DFT results

Co7Ga in #225, zinc on the gallium site, 1 in 4
functional: r²SCAN
electronic density of states near the Fermi level (within about 0.4 eV): 0.802 states/eV per atom
spin polarization around the Fermi energy: -66.53 %
M_tot per cell: 48.41 Bohr magnetons
largest atomic spin magnetic moment: 1.942 Bohr magnetons

In3Al4P6As in Cm, neutral In vacancy (site 2 of 3), 42-atom cell
functional: GGA-PBEsol
calculated maximum gap around the Fermi energy: 1.219 eV
calculated E_LUMO − E_HOMO: 0.000 eV

Cd3Zn4Te7 in P1, Bi substituting for Te (site 3 of 7), 1 in 14
functional: PET-MAD-S 1.6+D3(BJ) (machine-learned potential)
substitution energy E_sub: 1.79 eV

Ba3Ga2 in #127, neutral interstitial krypton, 30-atom cell, Ba-rich
functional: GGA-PBEsol
E_form: 1.35 eV

Hf3Zr3FeSn2 in P-62m
functional: GGA-PBEsol
electronic density of states near the Fermi level (within about 0.4 eV): 0.942 states/eV per atom
enthalpy of mixing ΔH_mix from the P-62m end members Zr6FeSn2 and Hf6FeSn2: 31.04 meV per atom

Cs2GeI4 in I4/mmm, neutral I-on-Ge antisite, 35-atom cell
functional: GGA-PBEsol
remark: doubtful
M_tot per cell: 1 Bohr magnetons

VNbO4 in P-6m2, neutral O vacancy (4-fold site), 24-atom cell, from the pure elements
functional: r²SCAN+D3(BJ)
remark: doubtful: it includes the strain energy of another functional's geometry
E_form: 1.87 eV

FeCoGaSi in #216, neutral gallium-on-iron antisite defect, 32-atom cell, from the pure elements
functional: MACE-MPA-0 (machine-learned potential)
E_form: 2.41 eV

LiLaSn2 in #63, (001) face, 11.3 Å film
functional: r²SCAN
avg. NN distance r_NN: 2.883 angstrom
distance between the top and bottom atomic planes of the slab: 10.14 angstrom
minimum distance between any two atoms: 2.571 angstrom

Au3Ag7 in #12, (001) face, 14.3 Å film
functional: r²SCAN
γ_surf: 1.11 J/m2

NiAg8 in I4/mmm, neutral H interstitial, 27-atom cell, from the pure elements
functional: GGA-PBEsol
E_form: -0.01 eV

ZnCd5S2SeTe3 in #8
functional: GGA-PBEsol
formation enthalpy: -0.47 eV atom⁻¹